Q: What does r2SCAN+rVV10 give for RuO4 adsorbed on Mo(110) (clean surface) (surface cell area 1.12 nm²)?
A: The shortest distance from the molecule's O to the surface's Mo is 1.83 Å, the shortest distance from the molecule's Ru to the surface's Mo is 2.56 Å, the elongation of the molecule's most stretched Ru-O bond on adsorption is 18 % and the net Bader charge of the adsorbed molecule is -2.75 e.